PBEsol+DMFT run on Zr₃VS₈ (zirconium vanadium sulfide) (R3̄m), two-dimensional (2D) nanosheet, layer number N = 1 finished: max. long-lived d moment (PM state) = 1.068 μ_B, largest instantaneous d-electron local moment = 1.896 μ_B, QP mass enhancement = 1.954
HSE06+D3 run on InGa₃Se₃S (Pm), two-dimensional (2D) nanosheet, layer number N = 1 finished: average nearest-neighbor distance = 2.435 Å, thickness between the outermost atoms = 5.074 Å, unit-cell parameter a = 3.773 Å, unit-cell edge length b = 6.546 Å
rMS-RPBEl run on Ba-Sr-Ca compound Ba₃Sr₂Ca (Cmmm) (remark: doubtful: it includes the strain energy of another functional's geometry) finished: ΔH_f = 0.0 eV/atom
r2SCAN+D3(BJ)-ATM run on Ba-Sr-Ca compound Ba₄Sr₄Ca₅ (I4/m), (101) surface, 16.5 Å thick finished: electron work function = 2.6 eV
MACE-MPA-0 (machine-learned potential) run on Co-Pt-Cu compound Co₂PtCu₅ (Cmmm), point defect Cᵢ (q = 0), 32-site supercell, all Δμ = 0 relative to the elemental phases finished: E_form = 0.9 eV
HSE run on calcium carbonate-IIIb (P1̄), (100) surface, 8.7 Å thick finished: calculated band-gap energy = 6.0 eV
r²SCAN run on Ca₂AgN (calcium silver nitride) (Cmcm), (001) surface, 9.8 Å thick finished: calculated band-gap energy = 0.0 eV
r²SCAN run on Rh₂CuSi (rhodium copper silicide) (P4/mmm), point defect Rh_Cu (q = 0), 32-site supercell, all Δμ = 0 relative to the elemental phases finished: E_form = 1.2 eV
HSE run on Au₆In₃Sb₂ (gold indium antimonide) (P2₁/c), (001) surface, 4.9 Å thick (remark: doubtful: the cells may differ in a second way, such as a distortion that only some of them made, so their differences needn't come from the stated change) finished: electron work function = 4.4 eV
HSE run on Ag-Cu-Al compound Ag₃Cu₂Al₅ (Cm) finished: electronic density of states near the Fermi level (within about 0.4 eV) = 0.217 states/eV per atom
r²SCAN run on Al₂InSi₃C₃N₃ (P31m) finished: reciprocal of the direction-averaged inverse hole effective mass = 0.765 m0, Voigt–Reuss–Hill shear modulus = 140.4 GPa, polycrystalline Young's modulus (Hill) = 342.6 GPa, excess enthalpy over a mechanical mixture of P3m1 AlSiCN and P3m1 InSiCN = -15.18 meV atom⁻¹, polycrystalline Poisson's ratio ν (Hill average) = 0.220, empirical-model Hv = 21.19 GPa
optB86b-vdW run on Mn3Ge (P63/mmc), In substituting for Ge, 25% In finished: electronic density of states near the Fermi level (within about 0.4 eV) = 1.294 states/eV per atom, spin polarisation near the Fermi level = 40.42 %, net magnetic moment of the simulation cell (spin only) = 16.51 μ_B, largest single-site spin moment (m_max) = 1.430 μ_B